DFT results

According to r2SCAN, Mg2La3Sn (space group Cmmm) (-1.2% uniaxial strain along [010]) has a lattice parameter a of 5.338 Å, a b-axis length of 15.99 Å, a unit-cell edge length c of 4.349 Å, a crystal density of 5.223 g/cm3, a mean nearest-neighbor separation of 3.390 Å and a minimum first-shell coordination distance d_min of La of 3.368 Å.